Simulation summary

Formula & Symmetry & System & Method & Remark & Result \\
\hline
ordered Fe$_{2}$CoSi$_{0.25}$Ge$_{0.75}$ & P$\bar{4}$3m, no. 215 & - & PBEsol+DMFT & - & largest lasting moment of a d shell in the paramagnet 2.514 μB; largest instantaneous moment of a d shell 2.721 μB \\
Ni$_{7}$Pt & P4/mmm, no. 123 & - & PBEsol+DMFT & - & largest lasting moment of a d shell in the paramagnet 0.335 μB; largest instantaneous moment of a d shell 1.049 μB; mass enhancement of the quasiparticles 2.135 \\
W$_{2}$TiTe$_{6}$ & P$\bar{6}$m2, no. 187 & - & PBEsol+DMFT & - & largest lasting moment of a d shell in the paramagnet 0.117 μB; largest instantaneous moment of a d shell 1.557 μB; mass enhancement of the quasiparticles 1.114 \\
FeMn & Pm-3m & - & PBEsol+DMFT & - & largest lasting moment of a d shell in the paramagnet 2.629 μB; largest instantaneous moment of a d shell 3.083 μB \\
Y$_{6}$CoBiSb & P$\bar{6}$, no. 174 & - & PBEsol+DMFT & - & largest lasting moment of a d shell in the paramagnet 0.222 μB; largest instantaneous moment of a d shell 1.492 μB; mass enhancement of the quasiparticles 1.068 \\
MoTaS$_{4}$ & P$\bar{6}$m2, no. 187 & -1.5% uniaxial strain along [0001] & PBEsol+DMFT & - & largest lasting moment of a d shell in the paramagnet 0.055 μB; largest instantaneous moment of a d shell 1.742 μB; mass enhancement of the quasiparticles 1.006 \\
Fe$_{3}$CoN$_{4}$ & P$\bar{4}$3m, no. 215 & - & PBEsol+DMFT & - & largest lasting moment of a d shell in the paramagnet 0.278 μB; largest instantaneous moment of a d shell 1.835 μB; mass enhancement of the quasiparticles 1.414 \\
TiMoFe & Imma, no. 74 & - & PBEsol+DMFT & - & largest lasting moment of a d shell in the paramagnet 0.349 μB; largest instantaneous moment of a d shell 1.812 μB; mass enhancement of the quasiparticles 1.338 \\
L21 MnFe$_{2}$Si & - & +1% biaxial strain in the (001) plane & PBEsol+DMFT & - & largest lasting moment of a d shell in the paramagnet 2.660 μB; largest instantaneous moment of a d shell 3.007 μB \\
Zr$_{2}$IrNiGe$_{4}$ & Pm, no. 6 & -1.5% uniaxial strain along [001] & PBEsol+DMFT & - & largest lasting moment of a d shell in the paramagnet 0.045 μB; largest instantaneous moment of a d shell 1.010 μB; mass enhancement of the quasiparticles 1.027 \\
AgCoCl$_{3}$ & Cmc2$_{1}$, no. 36 & - & PBEsol+DMFT & - & largest lasting moment of a d shell in the paramagnet 2.876 μB; largest instantaneous moment of a d shell 2.899 μB \\
Pt$_{4}$Ni$_{4}$Ga & I4/mmm, no. 139 & - & PBEsol+DMFT & - & largest lasting moment of a d shell in the paramagnet 0.298 μB; largest instantaneous moment of a d shell 1.048 μB; mass enhancement of the quasiparticles 1.757 \\
ReFe & Pmma & on the lattice of MnFe & PBEsol+DMFT & - & largest lasting moment of a d shell in the paramagnet 0.135 μB; largest instantaneous moment of a d shell 1.656 μB; mass enhancement of the quasiparticles 1.195 \\
TlCdCrBr$_{6}$ & P312, no. 149 & on the lattice of TlCdCrCl6 & PBEsol+DMFT & - & largest lasting moment of a d shell in the paramagnet 3.134 μB; largest instantaneous moment of a d shell 3.314 μB \\
C$_{14}$H$_{8}$Fe$_{2}$N$_{6}$O$_{4}$S$_{4}$ & P$\bar{1}$, no. 2 & at 8 GPa & PBEsol+DMFT & - & largest lasting moment of a d shell in the paramagnet 1.205 μB; largest instantaneous moment of a d shell 2.015 μB \\
Mn2TiS4 & Cm & -1.6% biaxial strain in the (001) plane & PBEsol+DMFT & - & largest lasting moment of a d shell in the paramagnet 4.308 μB; largest instantaneous moment of a d shell 4.376 μB \\
L10 FeNi & P4/mmm & -2.4% uniaxial strain along [001] & PBEsol+DMFT & - & largest lasting moment of a d shell in the paramagnet 2.085 μB; largest instantaneous moment of a d shell 2.500 μB \\
Fe2S3 & R-3c & - & PBEsol+DMFT & - & largest lasting moment of a d shell in the paramagnet 0.318 μB; largest instantaneous moment of a d shell 1.665 μB; mass enhancement of the quasiparticles 1.438 \\
FePt$_{4}$Ni$_{4}$ & I4/mmm, no. 139 & - & PBEsol+DMFT & - & largest lasting moment of a d shell in the paramagnet 2.742 μB; largest instantaneous moment of a d shell 2.926 μB \\
VFeCoPt & Pmmm, no. 47 & - & PBEsol+DMFT & - & largest lasting moment of a d shell in the paramagnet 0.861 μB; largest instantaneous moment of a d shell 1.999 μB; mass enhancement of the quasiparticles 1.811 \\
Fe$_{3}$Pd$_{3}$Ni$_{2}$ & Pmmm, no. 47 & - & PBEsol+DMFT & - & largest lasting moment of a d shell in the paramagnet 2.783 μB; largest instantaneous moment of a d shell 2.923 μB \\
HfRuIn$_{5}$ & P4/mmm, no. 123 & - & PBEsol+DMFT & - & largest lasting moment of a d shell in the paramagnet 0.085 μB; largest instantaneous moment of a d shell 1.417 μB; mass enhancement of the quasiparticles 1.065 \\
NbMn2Te6 & C2/m & - & PBEsol+DMFT & - & largest lasting moment of a d shell in the paramagnet 3.544 μB; largest instantaneous moment of a d shell 3.762 μB \\
Cu$_{3}$As$_{2}$O$_{8}$ & P$\bar{1}$, no. 2 & - & PBEsol+DMFT & not the ground state & largest lasting moment of a d shell in the paramagnet 0.901 μB; largest instantaneous moment of a d shell 0.959 μB \\